acidic hydrolysis of Si(OH)3-OH at the Si-O bond by H3O⁺ in aqueous solution, 2 further explicit waters, etchant at 1 mol/L, associative path
functional: ωB97M-V/SMD//B3LYP-D4
remark: this method missed its lab check; probably too high, as the hydronium must stay beside the bond
G_rel of the reactant complex (RC) at 25 °C, with the infinitely separated reactants set to zero: 28.4 kJ mol⁻¹
activation free energy from the separated reactants to the first transition state (Si–O bond formation) at 25 °C: 53.9 kJ mol⁻¹
ΔG_IM relative to the sum of the isolated reactants (adduct intermediate, T = 25 °C): 51.2 kJ mol⁻¹
ΔG‡ of the second TS (Si–O scission with H transfer, 25 °C) measured from the separated reactants: 56.6 kJ mol⁻¹
G(product complex) − G(separated reactants) at 25 °C: 28.4 kJ mol⁻¹

H3PO4 cleavage of the Si-O bond of Si(CH2CH2CF3)(CH3)2-OSiH3, a cluster model of a silylated oxide or low-k film, in water, 3 further explicit waters, etchant at 1 mol/L, direct path with no adduct
functional: PBE0-D3(BJ)/SMD//B3LYP-D4
remark: this method missed its lab check
G_rel of the reactant complex (RC) at 25 °C, with the infinitely separated reactants set to zero: 21.3 kJ mol⁻¹
Gibbs free energy of the transition state (Si–O formation, Si–O cleavage and 3 H transfers) relative to the separated reactants at 25 °C: 105.8 kJ mol⁻¹
G(product complex) − G(separated reactants) at 25 °C: 13.5 kJ mol⁻¹

hydrolysis of the Si–H bond of the silicon cluster model SiH(SiH3)(OH)-H in water, 3 further explicit waters, in pure water, associative path
functional: PBE0-D3(BJ)/SMD//B3LYP-D4
remark: this method missed its lab check
G_rel of the reactant complex (RC) at 25 °C, with the infinitely separated reactants set to zero: 10.7 kJ mol⁻¹
ΔG_IM relative to the sum of the isolated reactants (adduct intermediate, T = 25 °C): 85.2 kJ mol⁻¹
ΔG(separated reactants → TS2) for Si–H bond cleavage with transfer of H at 25 °C: 90.9 kJ mol⁻¹
G(product complex) − G(separated reactants) at 25 °C: -65.9 kJ mol⁻¹

reaction of neutral HF with Si(OH)3-CH2F in water that breaks the Si-C bond (cluster model of an as-made or post-plasma low-k film), 3 further explicit waters, etchant at 1 mol/L, associative path
functional: DLPNO-CCSD(T)/CBS//B3LYP-D4 plus ωB97M-V/SMD solvation
remark: this method missed its lab check
G_rel of the reactant complex (RC) at 25 °C, with the infinitely separated reactants set to zero: 20.5 kJ mol⁻¹
first transition-state free energy with respect to infinitely separated reactants (silicon–fluorine bond formation and hydrogen transfer, 25 °C): 61.0 kJ mol⁻¹
ΔG_IM relative to the sum of the isolated reactants (adduct intermediate, T = 25 °C): 34.3 kJ mol⁻¹
ΔG‡(TS2) with respect to the separated reactants for Si–C scission with H transfer at 25 °C: 156.0 kJ mol⁻¹
G(product complex) − G(separated reactants) at 25 °C: -118.5 kJ mol⁻¹

Si-Si back-bond oxidation of edge SiF2-Si on an H-saturated Si10 cluster mimicking a (100) silicon face, by H2O2 and HF in water, 3 further explicit waters, etchant at 1 mol/L, its parts already together, multistep oxidation
functional: ωB97M-V/C-PCM//B3LYP-D4
remark: this method missed its lab check
G_rel of the reactant complex (RC) at 25 °C, with the infinitely separated reactants set to zero: 31.5 kJ mol⁻¹
ΔG_IM relative to the sum of the isolated reactants (adduct intermediate, T = 25 °C): 54.1 kJ mol⁻¹
Gibbs energy at 25 °C of the second activated complex (formation of Si–O, scission of Si–Si and O–O, transfer of hydrogen) taking the separated reactants as zero: 72.5 kJ mol⁻¹
G(product complex) − G(separated reactants) at 25 °C: -505.8 kJ mol⁻¹

oxidation of Si(OH)2F-CH2SiH3 at the Si-C bond by CH₃CO₃H in water (a cluster model of SiC or SiCO), 3 further explicit waters, etchant at 1 mol/L, multistep oxidation
functional: PBE0-D3(BJ)/SMD//B3LYP-D4
remark: this method missed its lab check
G_rel of the reactant complex (RC) at 25 °C, with the infinitely separated reactants set to zero: 13.5 kJ mol⁻¹
ΔG_IM relative to the sum of the isolated reactants (adduct intermediate, T = 25 °C): 64.1 kJ mol⁻¹
free-energy barrier height of TS2 vs. free reactants (C–O made, Si–C and O–O broken, H transferred), 25 °C: 130.0 kJ mol⁻¹
G(product complex) − G(separated reactants) at 25 °C: -295.0 kJ mol⁻¹

reaction of neutral HF with SiF3-CF3 in water that breaks the Si-C bond (cluster model of an as-made or post-plasma low-k film), 3 further explicit waters, etchant at 1 mol/L, associative path
functional: ωB97M-V/SMD//B3LYP-D4
remark: this method missed its lab check
G_rel of the reactant complex (RC) at 25 °C, with the infinitely separated reactants set to zero: 33.1 kJ mol⁻¹
ΔG_IM relative to the sum of the isolated reactants (adduct intermediate, T = 25 °C): -51.5 kJ mol⁻¹
ΔG(TS2) relative to separated reactants at 25 °C, Si–O forms, Si–C breaks and H transfers: 62.4 kJ mol⁻¹
G(product complex) − G(separated reactants) at 25 °C: -152.3 kJ mol⁻¹

H3O⁺-mediated Si–N bond hydrolysis in SiF3–N(CH3)2 (SiCN cluster model) in aqueous solution, 3 further explicit waters, etchant at 1 mol/L, associative path
functional: ωB97M-V/C-PCM//B3LYP-D4
remark: this method missed its lab check
G_rel of the reactant complex (RC) at 25 °C, with the infinitely separated reactants set to zero: 45.2 kJ mol⁻¹
first transition-state free energy with respect to infinitely separated reactants (silicon–oxygen bond formation and hydrogen transfer, 25 °C): 45.9 kJ mol⁻¹
ΔG_IM relative to the sum of the isolated reactants (adduct intermediate, T = 25 °C): -23.5 kJ mol⁻¹
ΔG‡ of the second TS (Si–N scission with H transfer, 25 °C) measured from the separated reactants: 18.9 kJ mol⁻¹
G(product complex) − G(separated reactants) at 25 °C: -87.6 kJ mol⁻¹

aqueous cleavage of the Si-O bond of Si(OH)2-O in the ring Si(OH)2O(Si(OH)2O)2 (a cluster model of strained SiO2) by water (helped by H3PO4), 3 further explicit waters, etchant at 1 mol/L, associative path
functional: ωB97M-V/SMD//B3LYP-D4
remark: this method missed its lab check
G_rel of the reactant complex (RC) at 25 °C, with the infinitely separated reactants set to zero: 5.9 kJ mol⁻¹
G(product complex) − G(separated reactants) at 25 °C: 23.0 kJ mol⁻¹

the aqueous cleavage of the Si-H bond of Si(CH3)3-H (a cluster model of hydrogen-rich SiC or SiCO) by OH⁻, 3 further explicit waters, etchant at 1 mol/L, associative path
functional: DLPNO-CCSD(T)/CBS//B3LYP-D4 plus ωB97M-V/SMD solvation
remark: this method missed its lab check
G_rel of the reactant complex (RC) at 25 °C, with the infinitely separated reactants set to zero: 33.2 kJ mol⁻¹
activation free energy from the separated reactants to the first transition state (Si–O bond formation) at 25 °C: 83.5 kJ mol⁻¹
free energy of intermediate 1 (adduct) at 25 °C with respect to the separated reactants: 71.6 kJ mol⁻¹
G_rel(TS2) at 25 °C (Si–H bond rupture, isolated reactants = 0): 85.4 kJ mol⁻¹
free energy of intermediate 2, with the bond cleaved and a new group on the centre, relative to the isolated reactants at 25 °C: 38.6 kJ mol⁻¹
G(product complex) − G(separated reactants) at 25 °C: -74.0 kJ mol⁻¹

the aqueous cleavage of the Si-Si bond of SiH2-SiH2 in the ring SiH2(SiH2)4 (a cluster model of amorphous silicon) by water, 3 further explicit waters, in pure water, direct path with no adduct
functional: PBE0-D3(BJ)/SMD//B3LYP-D4
remark: this method missed its lab check
G_rel of the reactant complex (RC) at 25 °C, with the infinitely separated reactants set to zero: 23.2 kJ mol⁻¹
free energy of the first TS referenced to the isolated reactants, Si-O forming, Si-Si breaking, 2 H transferred, T = 25 °C: 111.9 kJ mol⁻¹
free energy at 25 °C of the bond-cleaved intermediate with a new group on the centre, relative to the isolated reactants: 97.1 kJ mol⁻¹
Gibbs energy ΔG at 25 °C of transition state 2 (2 hydrogen transfers) referenced to infinitely separated reactants: 94.4 kJ mol⁻¹
G(product complex) − G(separated reactants) at 25 °C: -35.6 kJ mol⁻¹

H3O⁺-assisted cleavage of the Ge–O bond by HF in water for the GeF3-OGe(OH)3 cluster model of GeO2, 3 further explicit waters, etchant at 1 mol/L, its parts already together, associative path
functional: ωB97M-V/C-PCM//B3LYP-D4
remark: this method missed its lab check
G_rel of the reactant complex (RC) at 25 °C, with the infinitely separated reactants set to zero: 48.5 kJ mol⁻¹